Computed values

| formula | symmetry | system | method | result |
|---|---|---|---|---|
| monoclinic ordered InP0.6As0.2Sb0.2 | Cm | under biaxial strain of +0.75% in the (001) plane | HSE06 | computed Eg 0.58 eV |
| orthorhombic InTl3Fr2Cl6 | Amm2 | - | PET-MAD-S 1.6 (machine-learned potential) | formation energy from the elements -1.46 eV per atom |